We ran r2SCAN meta-GGA on ordered W-for-Cu substitution (1 per 16 Cu sites) in Cu (copper) (space group Fm-3m, #225) (neutral Cu15W cell of symmetry Im-3m, in tension along [110], other stresses relaxed) and found that its distance between the Cu-Cu neighbours that the load stretches most (at 7.5% tensile strain) is 2.773 Å, its distance between the Cu-Cu neighbours that the load stretches most (at 8.1% tensile strain) is 2.793 Å, its distance between the Cu-Cu neighbours that the load stretches most (at 8.8% tensile strain) is 2.813 Å and its distance between the Cu-Cu neighbours that the load stretches most (at 10% tensile strain) is 2.851 Å.